Computed values

[WC] cadmium carbodiimide (110) surface (I-42d), 13.8 Å film: electron affinity = 3.48 eV